First-principles data

formula	space group	system	functional	result
rhombohedral Fe4CoAl2	R-3m	neutral Fe-on-Co antisite defect (Fe_Co), 28 atoms per supercell	r²SCAN	DOS near EF (about ±0.4 eV) 0.620 states/eV per atom; electron spin polarization in an energy window around EF -36.37 %; total spin moment per cell 44.1 μ_B; highest spin moment of any atom 2.711 μ_B
tetragonal Ba2ZnAl7	P-4m2	Sr-on-Ba substitution (Sr_Ba), 1/8 substitution	SCAN+rVV10	DOS near EF (about ±0.4 eV) 0.283 states/eV per atom
Cr3Se8	R-3	neutral Se-on-Cr antisite, 33-atom cell	r²SCAN	DOS near EF (about ±0.4 eV) 0.207 states/eV per atom; electron spin polarization in an energy window around EF -23.56 %; total spin moment per cell 20.11 μ_B; highest spin moment of any atom 3.039 μ_B
monoclinic Ti3Si5Ge	C2	-	HISS	DOS near EF (about ±0.4 eV) 0.291 states/eV per atom; ΔE_mix vs. P6222 TiSi2 and P6222 TiGe2 11.50 meV per atom
ZrNiB4	Cmmm	Pt substituting for Ni, 1 in 4	MS-PBEl	DOS near EF (about ±0.4 eV) 0.292 states/eV per atom
trigonal Ta3CrAl2C2	P3m1	neutral Ta vacancy (V_Ta) (site 2 of 3), 32 atoms per supercell	HISS	DOS near EF (about ±0.4 eV) 0.262 states/eV per atom
hexagonal Y5Ge3C	P6_3/mcm	-	PBEsol	DOS near EF (about ±0.4 eV) 0.574 states/eV per atom
Zr2Ta2MoC5	Imm2	Se substituting for C (site 2 of 5), 1 in 15	HSE06	DOS near EF (about ±0.4 eV) 0.258 states/eV per atom